Calculated properties

2H-WS2 in P63/mmc, Li on W's site, in the growth that favours it most, with chemical potentials relative to the elements of -2.27 eV for Li and -2.74 eV for W by r2SCAN+rVV10 with HSE06 band edges (remark: an unsure finite-size correction; not checked against measurements) => formation energy with Fermi level at valence band top (charge -3) 6.45 eV
the gas-phase protolysis SiH2Cl2 + HN(CH3)2 → SiH2ClN(CH3)2 + HCl by ωB97M-V//ωB97X-D3(BJ) => Eckart tunneling factor at the highest transition state (100 °C) 1, Eckart tunneling factor at the highest transition state (200 °C) 1, Eckart tunneling factor at the highest transition state (300 °C) 1, Eckart tunneling factor at the highest transition state (400 °C) 1
(CH3)2NNH2 adsorbed on Ru(0001) precovered with 1.9 (EtCp) per nm², 1.59 nm² cell by rev-vdW-DF2 => net Bader charge on the adsorbate 0.11 e, work function change on adsorption -0.54 eV, highest harmonic wavenumber of the adsorbate 3321 cm-1
breaking of the Si-N bond in a cluster model of SiCN, Si(CH₃)₂(NH₂)-NHSiH₃, on reaction with H₃PO₄ in the aqueous phase, 1 M etchant, 3 more waters treated explicitly, associative channel by ωB97M-V/SMD//B3LYP-D4 (remark: this method missed its lab check) => electronic energy of the reactant complex relative to the separated reactants -90.4 kJ/mol, electronic energy of the first transition state relative to the separated reactants (Si-O forms) -69.4 kJ/mol, electronic energy of the first intermediate relative to the separated reactants (adduct) -95.9 kJ/mol, electronic energy of the second transition state relative to the separated reactants (H transfer) -69.2 kJ/mol, electronic energy of the second intermediate relative to the separated reactants (adduct) -123.0 kJ/mol, electronic energy of the third transition state relative to the separated reactants (Si-N breaks) -104.8 kJ/mol
a-SiO₂ slab with 4.1 surface OH per nm², reaction O-H* + Ti(NMe2)4 → O-Ti(NMe2)3* + HNMe2 (Ti(NMe2)4 = tetrakis(dimethylamido)titanium), in-plane cell area 1.45 nm² by r2SCAN+rVV10 (remark: an unconfirmed saddle; one patch of a glass that a learned potential made; the saddle may be that of another motion; the slab has a lower form) => H-N distance at the transition state (a bond that the reaction forms) 1.05 Å, Ti-O distance at the transition state (a bond that the reaction forms) 2.54 Å, O-H distance at the transition state (a bond that the reaction breaks) 1.60 Å, Ti-N distance at the transition state (a bond that the reaction breaks) 2.16 Å, lower bound on the transition state's imaginary frequency 33 cm-1
bare Cu(110) following oxygen adsorption, 8.4 × 10¹⁴ cm⁻² O added, reaction H2O(g) → O(surface) + H2(g), 0.72 nm² slab cell by rev-vdW-DF2//r2SCAN+rVV10 (remark: r2SCAN+rVV10 missed its lab check; a rebuilt layer, which a real surface needn't reach) => mean reaction energy (from zero up to this coverage) 0.55 eV
2×1 reconstruction of Si(100) with one OH and one H coadsorbed on each dimer and OH at the same end of every dimer in a row, Mo(CO)6 adsorbed, in-plane cell area 1.18 nm² by transition-state theory on HSE06-D3(BJ)//r2SCAN+rVV10 (remark: not checked against measurements) => log10 of the rate constant of molecular desorption in s⁻¹ (150 °C) 11.4, log10 of the rate constant of molecular desorption in s⁻¹ (250 °C) 12.5
amorphous indium gallium oxide with an atomic In:Ga ratio of 1:2, O atom (bonded to 1 In and 2 Ga; 3.52 Å from the defect) at an O vacancy holding one H (charge +1; as H on metal; the missing O was bonded to 4 In; nearest metals In at 2.1 Å, In at 2.2 Å, In at 2.3 Å, Ga at 3.3 Å and In at 3.6 Å) by LAK on r2SCAN geometries (remark: such values missed their lab check; a learned potential made the glass) => quadrupole coupling C_Q of ¹⁷O 5.89 MHz
Si–N bond cleavage by H₃PO₄ together with H₃O⁺ in the silicon nitride cluster model Si(OH)₃-N(SiH₃)₂ in aqueous solution, explicit solvation by 3 extra waters, 1 molar etchant in preassociated form, associative channel by PBE0-D3(BJ)/SMD//B3LYP-D4 (remark: this method missed its lab check) => Gibbs energy of the reactant complex relative to the separated reactants (25 °C) 6.4 kJ/mol, Gibbs energy of the first transition state relative to the separated reactants (Si-O forms, 25 °C) 54.4 kJ/mol, Gibbs energy of the intermediate relative to the separated reactants (adduct, 25 °C) 22.7 kJ/mol, Gibbs energy of the second transition state relative to the separated reactants (Si-N breaks, 25 °C) 32.0 kJ/mol, Gibbs energy of the product complex relative to the separated reactants (25 °C) -25.2 kJ/mol
the reaction CH3C* → CH3* + C* on Rh(211) by rev-vdW-DF2 (remark: not checked against measurements) => reaction energy (each species adsorbed separately) 0.04 eV
wurtzite AlN with La on 16.7% of the cation sites, (0001) film at +1% biaxial strain, one quasi-random Al40La8N48 cell, uniform polarization reversal through the layered hexagonal structure by r2SCAN (remark: not checked against measurements) => switching barrier 399.0 meV per formula unit, energy of the reversed state relative to the start, with the dopants left in place 10.5 meV per formula unit, spontaneous polarization (half the charge switched along c) 117.8 μC/cm²
gas-phase dissociative ionization e⁻ + ZnEt(NH2) → Zn(NH2)⁺ + C2H5 + 2 e⁻ by r2SCAN-D4//ωB97X-D3(BJ) (remark: not checked against measurements) => thermochemical threshold energy at 0 K 10.88 eV